Simulation summary

Cu2GaAlSe4 in I-4, tetragonal by r²SCAN -> powder d 23.0 pm/V, largest d with pump and harmonic polarised alike 31.5 pm/V, Miller ratio 0.064 pm/V
Rb2LiAsO4 in Cmc21, orthorhombic by r²SCAN -> powder d 0.75 pm/V, largest d with pump and harmonic polarised alike 1.12 pm/V, Miller ratio 0.198 pm/V